Calculated properties

Q: What does ωB97M-V//r²SCAN+rVV10 give for the reaction O-[C3H9Si]* + Hf(OiPr)4 → O-Hf(OiPr)3* + [C3H9Si]OiPr (Hf(OiPr)4 = tetraisopropoxohafnium) at a full inhibitor layer of (dimethylamino)trimethylsilane (bound by SiMe3(NMe2) + H* → SiC3H9* + C2H7N; 2.5 per nm²) on a-HfO$_2$ with an OH site density of 6.7 sites/nm² (A = 1.19 nm² per cell) (remark: not checked against measurements; crowded by its periodic images; one patch of a glass that a learned potential made)?
A: The reaction barrier from the adsorbed state is 1.09 eV.

Task: estimate the transition-state theory on optB88-vdW//r²SCAN+rVV10 result for the reaction Si(nPr)Cl3 → SiC3H7Cl2* + Cl* (Si(nPr)Cl3 = trichloro(propyl)silane) on clean TiN(100) (10 Pa gas pressure, 1.16 nm² cell) (remark: r2SCAN+rVV10 missed its lab check on sticking probabilities; its electronic state is in doubt).
Answer: log10(net TOF / s⁻¹) at 150 °C, without competing reactions -0.8, log10(net TOF / s⁻¹) at 250 °C, without competing reactions 2.1, log10(net TOF / s⁻¹) at 350 °C, without competing reactions 3.2 and log10(net TOF / s⁻¹) at 450 °C, without competing reactions 2.7